First-principles data

## Ag<sub>2</sub>CuIn<sub>4</sub> intermetallic [C2/m, #12], (001) slab, thickness t = 10.8 Å
PET-MAD-S 1.6 (machine-learned potential) results
surface energy: 0.71 J/m²